{"compound": "uncovered (111) face of palladium", "system": "surface Pd atom (bonded to H and 9 Pd; level with the adsorbate-free surface's top heavy atom; one of 6 alike) beside reacted AsH3 (split into As (on Pd) and 3 × H (on Pd)), coverage 0.95 × 10¹⁴ cm⁻²", "method": "r²SCAN+rVV10", "remark": "other products may be lower", "Pd–H bond length [angstrom]": 1.77, "minimum bond distance r_min(Pd–Pd) [angstrom]": 2.72, "largest bond length d(Pd–Pd) [angstrom]": 2.79}